Computed values

When Nb2PdSn (Immm) is calculated with r2SCAN, the interband ε2 (0.5 eV) is 49, the interband ε2 (0.75 eV) is 35, the interband ε2 (1 eV) is 28, the interband ε2 (1.25 eV) is 25, the interband ε2 (1.5 eV) is 24 and the interband ε2 (2 eV) is 21.
When intermetallic Sc5AgIn4 (P4/mmm) is calculated with r2SCAN, the interband ε2 (3 eV) is 12 and the interband ε2 (5 eV) is 11.
When intermetallic TiRhIrPt (Pmmm) is calculated with r2SCAN, the interband ε2 (3 eV) is 35 and the interband ε2 (5 eV) is 6.8.
We ran r2SCAN on intermetallic K2Mg5In3 (I4/mmm) and found that its interband ε2 (3 eV) is 7.4 and its interband ε2 (5 eV) is 1.1.